According to DFT (PBE), rhombohedral MgSnTe$_2$ [R$\bar{3}$m, No. 166] (remark: doubtful: it includes the strain energy of another functional's geometry) has a ΔH$_f$ of -0.51 eV per atom.
According to PBE+U, rhombohedral Cs$_2$F$_9$Fe$_3$Rb [R$\bar{3}$m, No. 166] has a V/N of 17.6 Å³ per atom.
At the GLLB-SC level, orthorhombic CuS$_3$Ta [Pnma, No. 62] shows a CBM effective mass of 0.92 m0.
At the r²SCAN+D3(BJ) level, tetragonal CdO$_2$Sn [P4mm, No. 99] (P = 2 GPa) shows a (V − V$_0$)/V$_0$ of -4.911 %.
According to SevenNet-0 (machine-learned potential), Rb2Al2SO3 [R-3m] has a ΔH$_f$ of -2.24 eV per atom.
At the MACE-MPA-0 (machine-learned potential) level, tetragonal NiRuSi$_4$ [P4/mmm, No. 123] (remark: doubtful: it relaxed to a cell whose proportions differ from the given one's by over 8%) shows a V/N of 14.4 Å³ per atom.
At the DFT (LDA) level, monoclinic AlGaN$_2$ [Cm, No. 8] shows a ΔH$_f$ of -1.23 eV per atom.
According to PBE+D3, 21R-SiC [R3m] (+1.5% biaxial strain in the (11-20) plane) has a CBM effective mass of 0.52 m0. Experiment gives unstrained SiC (α, P63mc) an electron mass of 0.6 m_e (averaged effective mass).